According to r²SCAN, wurtzite-type GaN with scandium substituted on 33.3% of the cation sites ((0001)-oriented film at -3% biaxial strain, single Ga₃₂Sc₁₆N₄₈ special quasirandom structure) (remark: not checked against measurements) has a kt2 (electromechanical coupling) of 1.6 %.
According to r²SCAN, a Zn atom (bonded to 5 O; to 4 O without the defect; 3.63 Å from the defect) at interstitial H (charge -1; as H on metal; nearest metals Zn at 1.7 Å, In at 1.9 Å, Ga at 3.1 Å, Ga at 3.4 Å and Zn at 3.4 Å) in InGaZnO₄ (amorphous, low density, 5.53 g/cm³) (remark: not checked against measurements; a learned potential made the glass; usually not the lowest form at this charge; without the cell's charged background, about 0.2 eV higher per unit of positive charge; with the core hole its sign may differ) has an initial-state contribution to the Zn 1s binding energy shift from the average over Zn atoms in the defect-free film of -0.03 eV and an initial-state Zn 1s core-level binding energy shift relative to the same atom in the defect-free structure of -0.11 eV.
According to harmonic transition-state theory on RPBE//rev-vdW-DF2, the reaction Al(N(CH3)2)2(Me-amd)* → Al(N(CH3)2)(Me-amd)* + N(CH3)2* on Al-terminated θ-CuAl2(001) (Me-amd: N,N'-dimethylacetamidinate) has a base-10 logarithm of the forward reaction rate constant in s⁻¹ at 200 °C of 7.0, a base-10 logarithm of the forward reaction rate constant in s⁻¹ at 300 °C of 8.2, a base-10 logarithm of the forward reaction rate constant in s⁻¹ at 400 °C of 9.1, a log10 of the reverse rate constant in s⁻¹ at 300 °C, per site at unit coverages of 6.2 and a log10 of the reaction probability per incident gas molecule at 300 °C of -15.7.
At the r²SCAN+rVV10//rev-vdW-DF2 level, CHNH₂* dissociation into CHNH* + H* on ScSi(010) (Sc/Si termination, c < a < b setting) (remark: the same calculation in rev-vdW-DF2 missed its lab check) shows an energy barrier for the surface reaction from the adsorbed initial state of 0.89 eV.
At the RPBE//r²SCAN+rVV10 level, the etch step *YF2 + HCl(g) → *YF2-Cl + H (on 1 O) (HCl splitting its H-Cl bond) on fluorinated bixbyite Y₂O₃(111) slab with a bridging F surface density of 3.1 nm⁻² (1.94 nm² supercell) (remark: not checked against measurements) shows an energy change on adsorption of the intact reactant (negative if bound) of 0.00 eV and a ΔE_rxn from isolated reactants to product of -1.12 eV.
At the ωB97X-D3(BJ) level, gaseous WCp(NO)⁺ (doublet, cation of: (cyclopentadienyl)(nitrosyl)tungsten) shows a shortest center-to-ligand W-C distance of 2.229 Å, a maximum W–C distance (central atom to ligand) of 2.349 Å, a W–N interatomic distance of 1.819 Å and a cyclopentadienyl–tungsten–nitrogen angle of 123 °.
According to ωB97M-V//ωB97X-D3(BJ), the gas-phase dissociative electron attachment e⁻ + AsH2(SiMe3) → AsH2 + SiMe3⁻ (remark: not checked against measurements) has a minimum energy thermochemically required for the reaction at 0 K of 2.07 eV.
According to r²SCAN, a Zn atom (bonded to 4 O at 1.97 to 2.07 Å) in amorphous oxide of In and Zn in the atomic ratio 1:3 (no defects, quench #4) (remark: such values missed their lab check; a learned potential made the glass) has a ⁶⁷Zn quadrupolar coupling constant C_Q of 13.1 MHz and a quadrupolar asymmetry parameter η_Q of 0.71.
At the r²SCAN+rVV10 on rescaled PBEsol geometries level, the step along [011] on the Al-ended (100) surface of RuAl (ruthenium monoaluminide) (#221) (stoichiometric step of single-layer height, not reconstructed, (5 1̄ 1) vicinal model, terrace width = 10.5 Å, energetically preferred edge termination (PBEsol, midpoint chemical potentials), lowest edge coordination number 6 at Al) (remark: this method missed its lab check) shows a ledge formation energy per edge repeat unit of 1461 meV and a formation energy per unit length of step edge of 346.7 meV/Å.
According to optB88-vdW//rev-vdW-DF2, CH₂C/Mo(321) (remark: the same calculation in rev-vdW-DF2 missed its lab check) has a formation energy w.r.t. CH₄(g) + H₂(g) of 1.18 eV.
According to scalar-relativistic PBE0, an isolated pair of neutral Sr and Tc atoms (lowest electronic state found, relative to the separate atoms) (remark: not checked against measurements) has an interaction energy at a separation of 0.7 Å of 801.6 eV, an interaction energy at a separation of 0.8 Å of 497.5 eV, an interaction energy at a separation of 0.9 Å of 309.0 eV, an interaction energy at a separation of 1 Å of 192.2 eV, an interaction energy at a separation of 1.1 Å of 120.5 eV and an interaction energy at a separation of 1.2 Å of 76.06 eV.
At the HSE06 level, a Cu atom occupying a Si lattice site in 3C-carborundum (remark: less sure for a partly filled d or f shell; a charge may not be stable; this method missed its lab check) shows a trap level E_t − E_v (-2/-1) of 1.95 eV and a trap depth E_c − E_t (-2/-1) of 0.28 eV.
According to LC-ωPBE-D3(BJ)/SMD//B3LYP-D4, Si-Si bond cleavage in SiH(SiH₃)₂-SiH₃ (a cluster model of silicon) by HF₂⁻ in aqueous solution (extra explicit waters: 3, etchant: 1 M, mechanism: associative) (remark: this method missed its lab check) has a Gibbs energy of activation at 25 °C taken as the largest increase from the reactants or any preceding minimum of 127.4 kJ mol⁻¹ and a log10 of the reaction rate per bond in 1/s from the Eyring equation at 25 °C with 1 M etchant of -9.5.
According to HSE06 + Boltzmann transport with a constant relaxation time, Mg₃Au (#194) (geometry optimized at the r²SCAN level) (remark: the same calculation in r2SCAN missed its lab check on Hall coefficients for a constant mean free path) has an ordinary low-field Hall coefficient R_H for B ∥ a at 295 K (negative for electrons) of 2.57 ×10⁻¹⁰ m³/C, an ordinary Hall resistivity per unit field ρ_H/B at 295 K for weak B along c (negative for electron-like conduction) of 1.87 ×10⁻¹⁰ m³/C and a 295 K ordinary Hall coeff. (low field, avg. over directions, − for electrons, + for holes) of 2.33 ×10⁻¹⁰ m³/C.
According to HSE06 ΔSCF on r²SCAN geometries, a complex of an O monovacancy and a F atom occupying an O lattice site in ZnO (zinc monoxide) (charge +1, atom: O with 4 Zn at 1.93 to 2.00 Å, 3.1 Å from the defect) (remark: such values missed their lab check) has an O 1s XPS chemical shift relative to the defect-free host of 0.46 eV.
At the transition-state theory on ωB97M-V//r²SCAN+rVV10 level, the reaction O-H* + SiH4 → O-SiH3* + H2 (first ligand exchange) on α-cristobalite SiO₂(101) with 4.9 Q3 silanols (single Si-OH) per nm² (surface cell area 1.63 nm²) (remark: r2SCAN+rVV10 missed its lab check on barriers) shows a log10 k_ads→TS (k in s⁻¹) at 300 °C of -3.7 and a log10 k_ads→TS (k in s⁻¹) at 400 °C of -1.5.
According to HSE06 on r²SCAN geometries, an In atom (bonded to 5 O at 2.02 to 2.37 Å) in amorphous mixed oxide of indium, gallium and zinc in the atomic proportions 10:1:1 (no defects, quench #3) (remark: such values missed their lab check, which had only other elements; a learned potential made the glass) has a ¹¹⁵In nuclear quadrupole coupling constant (C_Q) of -355 MHz.
At the r²SCAN-D4//ωB97X-D3(BJ) level, gaseous Zn(iPr)2 (name: diisopropylzinc) (remark: not checked against measurements; the ion is at best metastable) shows an adiabatic electron affinity (AEA) of -0.24 eV and a negative-ion vertical detachment energy of 0.41 eV.
At the PBEsol + Boltzmann transport with a constant relaxation time level, BaPd₄B (#62) (crystal structure from r2SCAN, cell edges b, a, c in order of increasing length) (remark: the same calculation in r2SCAN missed its lab check on Hall coefficients for a constant mean free path; the mean Hall coefficient's sign depends on the scattering that is assumed; so anisotropic that a polycrystal's value can lie far from the mean) shows an ordinary low-field Hall coefficient R_H for B ∥ a at 295 K (negative for electrons) of 10.4 ×10⁻¹⁰ m³/C, a weak-field ordinary Hall coefficient at 295 K with the magnetic field along the b axis of -4.26 ×10⁻¹⁰ m³/C, an ordinary Hall resistivity per unit field ρ_H/B at 295 K for weak B along c (negative for electron-like conduction) of -7.87 ×10⁻¹⁰ m³/C and a 295 K ordinary Hall coeff. (low field, avg. over directions, − for electrons, + for holes) of -0.583 ×10⁻¹⁰ m³/C.
At the r²SCAN-D4//ωB97X-D3(BJ) level, the gas-phase dissociative electron attachment e⁻ + SnMe3Et → SnMe2Et + CH3⁻ (remark: not checked against measurements) shows a minimum energy thermochemically required for the reaction at 0 K of 2.81 eV.
According to PBEsol ΔSCF on r²SCAN geometries, a Hf atom (bonded to 6 O at 1.99 to 2.28 Å; 3.2 Å into the monoclinic HfO2(010) from the electrode's outer plane) in a stack of monoclinic HfO2(010) between Pt(111) electrodes (remark: atoms' shifts narrowly missed their lab check; one small model of the interface; the oxide's binding energies are probably too high) has a Hf 4f binding-energy shift from gaseous HfF₄ (Fermi-level reference for the solid, vacuum-level reference for the gas) of -9.61 eV.
According to RPBE//rev-vdW-DF2, O₂(ads) → 2 O(ads) on acac-covered Rh(111) (1.9 ligands nm⁻²) (1.57 nm² cell, acac: acetylacetonate) (remark: the clean surface's value is doubtful; the clean surface's cell may differ in width) has a change in apparent activation energy relative to the clean surface, both measured from the gas phase of 0.00 eV.
According to a collision-limit estimate on CCSD(T)//PBE0-D3(BJ), the gas-phase reaction MoCl4(NH2) → MoCl4 + NH2 (remark: not checked against measurements) has a log10 of the upper limit to the high-pressure-limit rate constant (s⁻¹) at 200 °C of -5.7, a log10 of the upper limit to the high-pressure-limit rate constant (s⁻¹) at 300 °C of -1.6 and a log10 of the upper limit to the high-pressure-limit rate constant (s⁻¹) at 400 °C of 1.3.
According to HSE06-D3(BJ) on r²SCAN+rVV10 geometries, a bilayer of GaSe-type In2SSe (S-In-In-Se from the bottom) on InSe in AbbA CaaC stacking (stacking listed bottom to top, anions in uppercase, layers strained to a common in-plane lattice constant) (remark: not checked against measurements) has a potential step (top vacuum minus bottom vacuum) of 121.4 mV.
According to r²SCAN+rVV10, dicarbonyl(methylcyclopentadienyl)(nitrosyl)molybdenum adsorbed on a full inhibitor layer of bis(dimethylamino)dimethylsilane (bound by SiMe2(NMe2)2 → SiC4H12N* + C2H6N*; 1.3 per nm²) on bare W(110) surface (1.48 nm² surface unit cell) (remark: not checked against measurements) has an energy of molecular adsorption, with negative values meaning bound of -0.67 eV.
At the RPBE on rescaled r²SCAN geometries level, Cl in an interstitial position in ScAl (#221) (Cl₂ partial pressure of 1 bar, provided no compound precipitates) (remark: not checked against measurements) shows a log10 of the chlorine solubility (atoms per host atom) at 100 °C of -22.2, a log10 of the chlorine solubility (atoms per host atom) at 400 °C of -14.3 and a log10 of the chlorine solubility (atoms per host atom) at 800 °C of -10.6.
At the ωB97M-V//r²SCAN+rVV10 level, Ta(NtBu)(NEt2)3 adsorbed on Si(111), with one H on each top Si atom (coverage 0.65 per nm², intact) (remark: not checked against measurements) shows an adsorption energy E_ads (negative = exothermic) of -0.92 eV.
At the PBE0-D3(BJ) on r²SCAN+rVV10 geometries level, the reaction As-As + H2O → As-OH + H-As of one molecule with one As-As bond in As₂Se₃ in non-crystalline form (at one 2.52 Å bond picked for a low transition state, with the attacked As bonded to 2 Se and 1 As, and the leaving As to 2 Se and 1 As at angles of 86° and 96° to the bond) (remark: barely checked against measurements; a learned potential made the glass; other bonds change too; probably about 0.2 eV too low, to judge by coupled cluster on molecules; the highest of 2 saddles) shows a ΔE‡ relative to the molecule's lowest minimum beside the bond of 0.73 eV.
According to HSE06 ΔSCF on r²SCAN geometries, Ge on Al's site in alpha-Al2O3 (R-3c) (charge +1, atom: Al with 6 O at 1.83 to 2.01 Å, 2.7 Å from the defect) (remark: such values missed their lab check, which had only other elements) has an Al 2p XPS chemical shift relative to the defect-free host of 0.55 eV.
According to HSE06, a complex of a P atom occupying a Si lattice site and a P atom occupying a Si lattice site in β-trisilicon tetranitride (charge +1, spin 1/2, about C1 symmetry, nucleus: Si with 4 N at 1.72 to 1.75 Å, 5.99 Å from the atom with the most spin) (remark: this charge is never the stable one; the isotropic part lacks core polarization) has a weakest principal silicon-29 hyperfine coupling of -21.4 MHz, an intermediate-magnitude principal value of the ²⁹Si hyperfine tensor of -21.5 MHz and a silicon-29 hyperfine interaction along the principal axis of strongest coupling of -25.7 MHz.
At the a collision-limit estimate on r²SCAN-D4//PBE0-D3(BJ) level, the gas-phase reaction Al(iBu)3 → Al(iBu)2 + iBu (remark: not checked against measurements) shows a log10 of the upper limit to the high-pressure-limit rate constant (s⁻¹) at 200 °C of -11.9, a log10 of the upper limit to the high-pressure-limit rate constant (s⁻¹) at 300 °C of -6.0 and a log10 of the upper limit to the high-pressure-limit rate constant (s⁻¹) at 400 °C of -1.9.
According to LDA, a (110)-oriented rock-salt SrO/BaO superlattice (3 and 1 cation planes in turn, stress-free, space group Pmmm, pseudocubic axes a ≤ b) (remark: the same calculation in PBEsol on the r2SCAN+rVV10 structure missed its lab check) has an ion-clamped dielectric constant in the a direction of 4.00, a bb component of the electronic dielectric tensor of 4.00 and a c-axis electronic dielectric constant of 4.01.